Calculated properties

- CuRh in P4/mmm: DFT-PBEsol ΔE<sub>mix</sub> vs. Fm-3m Rh and Fm-3m Cu 168.3 meV per atom